{"formula": "Sn₄ZnAu₃Sr₂", "sg": "#115", "xc": "DFT-r2SCAN", "electrons per atom (filled shells, Au 5d)": 9.7, "band centre from the Fermi level (filled shells, Au 5d) [eV]": -5.05, "electrons per atom (filled shells, Zn 3d)": 10, "band centre from the Fermi level (filled shells, Zn 3d) [eV]": -7.57, "electrons per atom (filled shells, Sn 5s)": 1.6, "band centre from the Fermi level (filled shells, Sn 5s) [eV]": -7.46}
{"formula": "Bi₅S₇", "sg": "#12", "xc": "r2SCAN+rVV10", "electrons per atom (filled shells, Bi 6s)": 2.0, "band centre from the Fermi level (filled shells, Bi 6s) [eV]": -11.54, "electrons per atom (filled shells, Bi 6p)": 2.2, "electrons per atom (filled shells, S 3p)": 4.7, "band centre from the Fermi level (filled shells, S 3p) [eV]": -3.92}
{"formula": "Ga₂PtRh₃", "sg": "#10", "xc": "DFT-r2SCAN", "electrons per atom (filled shells, Rh 4d)": 8.3, "band centre from the Fermi level (filled shells, Rh 4d) [eV]": -2.54, "electrons per atom (filled shells, Pt 5d)": 8.8, "band centre from the Fermi level (filled shells, Pt 5d) [eV]": -3.66, "electrons per atom (filled shells, Ga 4s)": 1.0, "band centre from the Fermi level (filled shells, Ga 4s) [eV]": -7.51}
{"formula": "CoBa₂KO₄", "sg": "#139", "xc": "r2SCAN+U", "electrons per atom (filled shells, O 2p)": 5.2, "band centre from the valence band top (filled shells, O 2p) [eV]": -2.08}
{"formula": "AlRu₅Mg₂B₂", "sg": "#127", "xc": "DFT-r2SCAN", "electrons per atom (filled shells, Ru 4d)": 7.5, "band centre from the Fermi level (filled shells, Ru 4d) [eV]": -2.43, "electrons per atom (filled shells, Al 3p)": 2.2, "band centre from the Fermi level (filled shells, Al 3p) [eV]": -3.41, "electrons per atom (filled shells, B 2p)": 2.4, "band centre from the Fermi level (filled shells, B 2p) [eV]": -4.16}
{"formula": "RuNiLa₃", "sg": "#59", "xc": "DFT-r2SCAN", "electrons per atom (filled shells, La 5d)": 2.3, "band centre from the Fermi level (filled shells, La 5d) [eV]": -1.68, "electrons per atom (filled shells, La 4f)": 0.2, "band centre from the Fermi level (filled shells, La 4f) [eV]": -1.43, "electrons per atom (filled shells, Ni 3d)": 8.8, "band centre from the Fermi level (filled shells, Ni 3d) [eV]": -1.76}
{"formula": "Pb₂SiO₄ (dilead silicate)", "sg": "#2", "xc": "DFT-r2SCAN", "electrons per atom (filled shells, Pb 6s)": 1.7, "band centre from the valence band top (filled shells, Pb 6s) [eV]": -5.76, "electrons per atom (filled shells, Pb 6p)": 1.1, "band centre from the valence band top (filled shells, Pb 6p) [eV]": -2.94, "electrons per atom (filled shells, Si 3p)": 0.9, "band centre from the valence band top (filled shells, Si 3p) [eV]": -5.15}
{"formula": "CsHSO₄ (caesium hydrogen sulphate)", "sg": "#14", "xc": "DFT-r2SCAN", "electrons per atom (filled shells, O 2p)": 4.9, "band centre from the valence band top (filled shells, O 2p) [eV]": -2.68}
{"formula": "C₁₈H₁₃ClN₂O", "sg": "#2", "xc": "r2SCAN+rVV10", "electrons per atom (filled shells, N 2p)": 3.8, "band centre from the valence band top (filled shells, N 2p) [eV]": -5.49, "electrons per atom (filled shells, Cl 3p)": 5.1, "band centre from the valence band top (filled shells, Cl 3p) [eV]": -3.86}
{"formula": "C₁₂H₈CoN₄", "sg": "#15", "xc": "r2SCAN+rVV10", "electrons per atom (filled shells, H 1s)": 0.7, "band centre from the valence band top (filled shells, H 1s) [eV]": -6.80}
{"formula": "RbCuPu2Se4", "sg": "Cmcm", "xc": "r2SCAN+rVV10", "electrons per atom (filled shells, Rb 4p)": 6.0, "band centre from the valence band top (filled shells, Rb 4p) [eV]": -11.19, "electrons per atom (filled shells, Cu 3d)": 9.7, "band centre from the valence band top (filled shells, Cu 3d) [eV]": -2.25, "electrons per atom (filled shells, Pu 6d)": 2.1, "electrons per atom (filled shells, Pu 5f)": 5.3}
{"formula": "NbScGe", "sg": "#129", "xc": "DFT-r2SCAN", "electrons per atom (filled shells, Sc 3d)": 1.8, "band centre from the Fermi level (filled shells, Sc 3d) [eV]": -1.72, "electrons per atom (filled shells, Nb 4d)": 4.3, "band centre from the Fermi level (filled shells, Nb 4d) [eV]": -2.11, "electrons per atom (filled shells, Ge 4s)": 1.4, "band centre from the Fermi level (filled shells, Ge 4s) [eV]": -8.96}
{"formula": "Dy2PtAl6Si4", "sg": "R-3m", "xc": "DFT-r2SCAN", "electrons per atom (filled shells, Dy 5d)": 2.2, "band centre from the Fermi level (filled shells, Dy 5d) [eV]": -3.04, "electrons per atom (filled shells, Pt 5d)": 9.0, "band centre from the Fermi level (filled shells, Pt 5d) [eV]": -4.83, "electrons per atom (filled shells, Al 3p)": 2.0, "band centre from the Fermi level (filled shells, Al 3p) [eV]": -4.56}
{"formula": "GaNiU", "sg": "#189", "xc": "DFT-r2SCAN", "electrons per atom (filled shells, U 6d)": 2.9, "band centre from the Fermi level (filled shells, U 6d) [eV]": -2.90, "electrons per atom (filled shells, U 5f)": 2.9, "band centre from the Fermi level (filled shells, U 5f) [eV]": -0.92, "electrons per atom (filled shells, Ni 3d)": 8.7, "band centre from the Fermi level (filled shells, Ni 3d) [eV]": -2.56}
{"formula": "Y₃Ca₅Se₈", "sg": "#166", "xc": "r2SCAN+rVV10", "electrons per atom (filled shells, Y 4d)": 2.1, "electrons per atom (filled shells, Se 4p)": 5.1, "band centre from the Fermi level (filled shells, Se 4p) [eV]": -4.74}
{"formula": "C₁₁H₁₈F₃NO₃", "sg": "#11", "xc": "r2SCAN+rVV10", "electrons per atom (filled shells, N 2p)": 3.7, "band centre from the valence band top (filled shells, N 2p) [eV]": -6.81, "electrons per atom (filled shells, F 2p)": 5.1, "band centre from the valence band top (filled shells, F 2p) [eV]": -5.76}